First-principles data

| formula | space group | case | functional | remark | Fermi contact term of the ¹¹⁹Sn hyperfine interaction [MHz] | A$_{dip}$(¹¹⁹Sn) (A∥ = A$_{iso}$ + 2A_dip) [MHz] |
|---|---|---|---|---|---|---|
| rutile tin dioxide | P4$_2$/mnm | pair made of substitutional aluminum on the tin site and substitutional tantalum on the tin site, charge +1, spin 1/2, about Cs symmetry, nucleus: Sn with 6 O at 2.03 to 2.25 Å, 2.25 Å from the atom with the most spin | HSE06 | the isotropic part lacks core polarization | 80.7 | 5.61 |